Calculations on tungsten(VI) oxytetrachloride (WOCl4) in P4 with r2SCAN+D4 yield an E_f of -1.41 eV per atom. When WOCl4 (I4) is measured, the formation enthalpy is -671.11 kJ/mol (single crystal, 298.15 K, solution calorimetry).